| compound | method | remark | Δ_rE for separately adsorbed species [eV] |
|---|---|---|---|
| Al(CH3)ClI* → Al(CH3)Cl* + I* step on the (101) face of Al/Cu-terminated θ-CuAl2 | RPBE//rev-vdW-DF2 | this method puts whole depositions too far uphill | -0.12 |